With PET-MAD-S 1.6 (machine-learned potential), we obtain for AuCu3-type ScPd₃ a polycrystalline P-wave velocity of 4.751 km/s, a S-wave velocity of the polycrystalline material of 2.526 km/s and a θD from the mean sound velocity of 335.6 K.
With MACE-MPA-0 (machine-learned potential), we obtain for rock-salt aluminum arsenide a polycrystalline P-wave velocity of 5.369 km/s, a S-wave velocity of the polycrystalline material of 2.877 km/s and a θD from the mean sound velocity of 362.7 K. Experiment gives AlAs (F-43m) a longitudinal speed of sound of 5.7 km/s (approximate, derived from GaAs/AlAs superlattice line frequencies with elastic model, along growth axis, Raman folded acoustic phonons). Experiment gives AlAs (sphalerite, F-43m) a Debye temperature of 417 K.